Formula & Symmetry & System & Method & Remark & Result \\
\hline
a free-standing (-201) film of 2 cation layers cut from θ (C2/m) Al2O3 & - & indexed on a 11.8 × 2.9 × 5.6 Å cell, bare & HSE06 on r2SCAN+rVV10 geometries & not checked against measurements; the film left that phase as it relaxed, and what it became depends on the search; the k-mesh can miss a band edge & ionization energy (IE) on the side with the higher vacuum energy 9.35 eV; IE (lower-E$_{vac}$ face) 7.67 eV; E$_{vac}$ − E$_{CBM}$ at the surface with the higher vacuum level 3.89 eV; EA (lower-vacuum-level face) 2.20 eV; calculated band gap E$_{g}$ (counting any surface states) 5.47 eV \\
aqueous conversion of [Ta(C4H5NO4)(OH)3] (distorted octahedral, singlet, ligand bound by 1 amine N and 2 carboxyl O) to [Ta(C4H6NO4)(OH)4] (octahedral, singlet, ligand bound by 2 carboxyl O, protonated at amine N) & - & balanced by liquid water; ligand, in any protonation state: L-aspartate & ωB97M-V/SMD//B3LYP-D4 with no outer waters & not checked against measurements & standard Gibbs free energy change at 25 °C 18.3 kJ/mol \\
amorphous form of InGaZnO$_{4}$ & - & O atom (neighbours Ga at 1.90 Å (which has 4 O), Zn at 2.05 Å (4 O), In at 2.16 Å (5 O), In at 2.30 Å (6 O)), defect-free, quenched sample 3, 1 eV broadening, energy scale calibrated to ZnO's measured peak & r2SCAN with half a core hole & not checked against measurements; a learned potential made the glass & absolute height of the 1st of 3 peaks in the oxygen K-edge absorption spectrum 1.36 Mb; oxygen K-edge photoabsorption cross section at peak 2 of 3 0.96 Mb; peak absorption cross section σ$_{peak}$ at the oxygen K edge (3rd peak out of 3) 0.45 Mb \\
amorphous SiO2 between W(110) electrodes with 1.8 more O per nm² & - & model's only Si atom bonded to two O, two W and one Si in the amorphous SiO2 in a stack & PBEsol on r2SCAN geometries & atoms' shifts narrowly missed their lab check; one small model of the interface; the stack has a lower, rebuilt form; the shift's zero is unsure by a few tenths of an eV; the frozen core made Si's shifts 12% too large in test molecules & initial-state Si 2p binding-energy shift (relative to the mean line 3 to 5.5 Å from the metal in the amorphous SiO2) -0.69 eV \\
Al(CH$_{3}$)Cl$_{2}$(ads) → Al(CH$_{3}$)Cl(ads) + Cl(ads) on the Co(0001) surface & - & - & harmonic transition-state theory on r2SCAN+rVV10//rev-vdW-DF2 & the same calculation in rev-vdW-DF2 missed its lab check on barriers; an earlier saddle may be higher; a reactant or product has no intact minimum; further bonds break past the saddle & log10(k$_{rev}$/s⁻¹) at 300 °C, per site at unit coverages 11.6 \\
Al3Sc & Pm-3m & free-standing 0.47 nm diameter [110] nanowire, 6 atoms per repeat, as Al4Sc2, 300 K, current along the wire & PBEsol on rescaled r2SCAN geometries & not checked against measurements & G$_{ball}$ 2.28 G₀; Sharvin conductance per unit cross section G$_{Sh}$/A 1.00 ×10¹⁵ S/m²; bulk-normalized ballistic conductance per area 1.74; electrical conductivity normalized to the bulk value for the same constant relaxation time 0.817 \\
reaction W(N(CH3)2)2* + O* → W(CH3NCH2)(N(CH3)2)* + OH* on W(110) & - & - & optB88-vdW//rev-vdW-DF2 & the same calculation in rev-vdW-DF2 missed its lab check & activation barrier with respect to the separately adsorbed reactants 1.88 eV \\
β-Si$_{3}$N$_{4}$(0001) with no adsorbed species & - & band of the C-C stretch of CH3 bonded to C (mixed with the rock of CH3 bonded to C; N-C stretch of CH3 bonded to N; the higher in wavenumber of 2 such; one mode per cell) at the reacting site after the step Hf(NEtMe)4 → Hf(NEtMe)3* + NEtMe*, 1.5 nm² cell & r2SCAN+rVV10 & the product may have lower forms & mean bond distance of the stretching bonds 1.518 Å; k$_{∥}$ (Cartesian, interatomic, along the bond) 18.5 eV/Å²; relative contribution of the named vibration to the band 26 % \\